Simulation summary

HISS gives H_i point defect near the interface of a-Al2O3 on a-In3GaZn2O8 (3.2 Å inside a-Al2O3 from interface 1, coordinated by 1 O (q = +1) or by 2 Al and 1 Zn (q = -1)) (remark: one site in one model; shallow levels aren't counted) a stable charge across the gap of amorphous In3GaZn2O8 of 1 e.
r2SCAN gives near-interface oxygen vacancy in a-HfO2/a-In3GaZn2O8 (at a depth of 2.9 Å in amorphous In3GaZn2O8 from interface 1) (remark: one site in one model; shallow levels aren't counted; includes a wider rearrangement of the stack; a lower structure may be missing) a stable charge across the gap of amorphous In3GaZn2O8 of 2 e.